{"compound": "δ-Al3Pd2", "system": "(11-20) facet, slab thickness = 6.3 Å", "method": "r²SCAN", "mean distance to the nearest neighbour [Å]": 2.519, "distance between the film's outermost nuclei [Å]": 4.264, "shortest distance between two atoms [Å]": 2.502}
{"compound": "Mg3Hf2TaN6 (magnesium hafnium tantalum nitride)", "space_group": "C2/m, No. 12", "system": "neutral missing Hf atom, 36-atom supercell", "method": "HSE06", "density of states within about 0.4 eV of the Fermi level [states/eV per atom]": 0.231}